r²SCAN+rVV10 with HSE06 band edges predicts that Sc vacancy in ScSb3Te6 (R-3m) (in the growth that favours it most) has a formation energy with Fermi level at valence band top (charge +3) of 0.93 eV, a formation energy with Fermi level at valence band top (charge +2) of 0.78 eV, a formation energy with Fermi level at valence band top (charge +1) of 0.71 eV, a formation energy with Fermi level at valence band top (charge 0) of 1.36 eV and a formation energy with Fermi level at valence band top (charge -3) of 1.61 eV.
r²SCAN with HSE06 band edges predicts that N on O's site in Ga3O3(PO4) (R3m) (site 3a at 0 0 0.82, in the growth that favours it most) has a formation energy with Fermi level at valence band top (charge +1) of 1.53 eV, a formation energy with Fermi level at valence band top (charge 0) of 2.79 eV and a formation energy with Fermi level at valence band top (charge -1) of 4.75 eV.
r²SCAN with HSE06 band edges predicts that interstitial Cu in delafossite CuRhO2 (R-3m) (in the growth that favours it most) has a formation energy with Fermi level at valence band top (charge +1) of 1.11 eV and a formation energy with Fermi level at valence band top (charge 0) of 3.31 eV.
r²SCAN with HSE06 band edges predicts that tantalum-site titanium (Ti_Ta) in Ag₂Ta₄O₁₁ (R3̄c, #167) (18e site (0.36, 0, 0.25), in equilibrium with the decomposition products of the host) (remark: further charges may be stable) has a formation energy with Fermi level at valence band top (charge +1) of 1.33 eV, a formation energy with Fermi level at valence band top (charge 0) of 1.32 eV and a formation energy with Fermi level at valence band top (charge -1) of 2.20 eV.
r²SCAN with HSE06 band edges predicts that interstitial S in Dy2OS2 (Pnma) (in the growth that favours it most) has a formation energy with Fermi level at valence band top (charge +2) of 0.20 eV, a formation energy with Fermi level at valence band top (charge +1) of 0.82 eV, a formation energy with Fermi level at valence band top (charge 0) of 0.98 eV and a formation energy with Fermi level at valence band top (charge -2) of 5.70 eV.
r²SCAN with HSE06 band edges gives arsenic-site carbon (C_As) in MgCdSi₂As₄ (I4̄, #82) (at the defect's most favorable μ limit) a formation energy with Fermi level at valence band top (charge 0) of 3.03 eV and a formation energy with Fermi level at valence band top (charge -1) of 3.06 eV.
r²SCAN with HSE06 band edges gives magnesium-site lithium (Li_Mg) in brannerite-type MgV₂O₆ (at the defect's most favorable μ limit) a formation energy with Fermi level at valence band top (charge +2) of -0.65 eV and a formation energy with Fermi level at valence band top (charge -1) of 2.94 eV.
r²SCAN+rVV10 with HSE06 band edges gives a hydrogen interstitial defect (Hᵢ) in Ca₅Bi₃F (I4/mcm, #140) (at the defect's most favorable μ limit) a formation energy with Fermi level at valence band top (charge 0) of 0.79 eV and a formation energy with Fermi level at valence band top (charge -1) of 0.80 eV.